Formula; Space group; Case; Functional; Remark; Result
IrTa; P4/mmm; niobium dopant on a tantalum site, with 6.25% niobium; DFT-r2SCAN; -; "lattice constant a 2.869 Å; unit-cell edge length c 3.846 Å; average nearest-neighbor distance at the 12-coordinate dopant site 2.817 Å; volumetric strain based on volume per atom -0.007 %"
rhombohedral bismuth iron oxide; -; potassium dopant on a bismuth site, 1 out of 8; rev-vdW-DF2; doubtful: it includes the strain energy of another functional's geometry; energy of substitution -0.4 eV